| crystal | symmetry | case | method | remark | result |
|---|---|---|---|---|---|
| lead uranium oxide PbUO4 | Pbcm | substitutional chlorine impurity at the oxygen site, site 8e at 0.3 0.09 0.58 | r2SCAN with HSE06 band edges | - | transition level above valence band (+1/0) 1.69 eV; transition level below conduction band (+1/0) 1.45 eV |
| Cs | Im-3m | (100) surface, ending in half a plane of Cs over Cs | r²SCAN | - | surface energy 0.09 J/m² |
| C4H4BrCsN2O3 | P21/c | (111) surface, ending in H over OHBr, from the bulk band edges | r2SCAN+rVV10 | - | ionization potential 6.17 eV |
| petedunnite (CaZnSi2O6) | C2/c | (11-1) surface, ending in CaO over SiO, from the bulk band edges | r²SCAN | - | ionization potential 6.26 eV |
| silver gallium aluminum sulfide Ag2GaAlS4 | I-4 | antisite silver on the gallium sublattice | r2SCAN with HSE06 band edges | further charges may be stable | unpaired electrons (charge 0) 2; unpaired electrons (charge -1) 1; unpaired electrons (charge -2) 0.00 |
| intermetallic MgTiIrAl | F-43m | (111)-oriented surface, top layer half a layer of Mg, then Al, from the bulk band edges | HSE | - | electron affinity 1.97 eV |
| platinum boride Pt2B | P6_3/mmc | (10-10)-oriented surface, top layer Pt2B, then Pt2B | r²SCAN | - | outer atoms move out from slab middle (Pt) -0.18 Å; outer atoms move out from slab middle (B) -0.28 Å |
| Mg0.75Ni1.25V2O7 | P2_1/c | random alloy | r2SCAN+U | - | mean sizes of spin moments in atomic spheres (Ni) 1.68 μB |
| Ti5Si3 | P63/mcm | dilute C solute on Si's site | r²SCAN | with a chemical potential of -2.13 eV for the replaced atom | heat of solution from its element -0.13 eV |
| intermetallic HfBe | Cmcm | (001)-oriented surface, top layer HfBe, then HfBe | r²SCAN | - | surface energy 2.23 J/m² |
| Cu2ZnGeTe3S | Cm | (001)-oriented surface, top layer half a layer of Cu, then 2 Te | r2SCAN+rVV10 | - | work function 4.41 eV |
| AgIn2SbTe2 | I-4m2 | (001)-oriented surface, top layer half a layer of Ag, then Te, from the bulk band edges | r2SCAN+rVV10 | - | electron affinity 4.77 eV |
| calcium scandium tantalum oxide Ca2ScTaO6 | P2_1/m | (10-1)-oriented surface, top layer CaO2, then Ca, from the bulk band edges | r²SCAN | - | electron affinity 1.44 eV |
| GaSnICl4 | C2/m | - | HSE | - | calculated layer band gap 3.88 eV |
| ZnGa2GeN4 | I-42m | N vacancy | r2SCAN with HSE06 band edges | - | transition level above valence band (+3/+2) 0.22 eV; transition level below conduction band (+3/+2) 2.77 eV; transition level above valence band (+2/+1) 0.30 eV; transition level below conduction band (+2/+1) 2.69 eV; transition level above valence band (+1/0) 2.61 eV; transition level below conduction band (+1/0) 0.38 eV |
| LaGaOSe2 | Pca21 | (100) surface, ending in half a plane of O over Ga, from the bulk band edges | HSE | - | electron affinity 3.61 eV |